DFT results

Cd4 Hg1 Se5 (I-4m2) by r²SCAN -> lowest zone-centre optic mode frequency (negative when imaginary) 22.25 cm^-1, κ_l,avg (300 K) 1.500 W/m·K, κ_L (⊥ c, 300 K) 1.671 W/m·K, average lattice thermal conductivity of the isotopically pure crystal at room temperature 1.512 W/m·K
As5 Ga1 In4 (I-4) by PET-MAD-S 1.6 (machine-learned potential) -> lowest zone-centre optic mode frequency (negative when imaginary) 65.02 cm^-1
Au2 K1 Sb1 Se4 (I-42m) by r²SCAN (remark: doubtful: it relaxed to a cell whose proportions differ from the given one's by over 8%) -> lowest zone-centre optic mode frequency (negative when imaginary) -55.02 cm^-1
Ga1 N4 P1 Zn2 (I-4), +3% biaxial strain in the (001) plane by PET-MAD-S 1.6 (machine-learned potential) -> lowest zone-centre optic mode frequency (negative when imaginary) 173.7 cm^-1